HfMgCu2S4 [P-3m1]
functional: PBE+rVV10L
density of states within about 0.2 eV of the Fermi level: 0.478 states/eV per atom

MoMn5Ir2 [Amm2]
functional: GGA-PBEsol
density of states within about 0.2 eV of the Fermi level: 1.119 states/eV per atom